First-principles data

1. TiCu3 (P63/mmc): r2SCAN+rVV10 mean density of states in a window of roughly ±0.4 eV centred on EF 0.872 states/eV per atom
2. Ag13In2 (P-1): HSE06 calculated band gap 0.0 eV
3. MgZnIn2Si2N6 (P1): LDA me* 0.27 mₑ
4. PdS (P-3m1), substitutional As on the S site (AsS), +2% biaxial strain in the (0001) plane, 1/18 doping: PBEsol mean density of states in a window of roughly ±0.4 eV centred on EF 0.573 states/eV per atom
5. LuScNb2Si2 (P4mm): r2SCAN calculated band gap 0.0 eV
6. Nb6W (C2/m): BEEF-vdW calculated band gap 0.0 eV
7. Y6GaSn2 (P-62m), neutral Ga-on-Sn antisite, 27-atom cell: HSE06 mean density of states in a window of roughly ±0.4 eV centred on EF 0.970 states/eV per atom
8. SiBiSe3 (R-3), substitutional Al on the Si site (AlSi), site fraction 1/6: rVV10 substitution energy -0.2 eV
9. RuCoCu4Au3 (Imm2): r2SCAN mean atomic volume 14 A^3/atom
10. ZrTa2AlC4 (P1): N12 ΔEf -0.4 eV per atom
11. (010) PdCo3SiGe3 surface (Cm), 3.6 Å thick: WC mean density of states in a window of roughly ±0.2 eV centred on EF 0.614 states/eV per atom
12. (001) CoPd2Ni5 surface (Immm), 15.0 Å thick: r2SCAN+rVV10 magnetic moment 0.8 μB/atom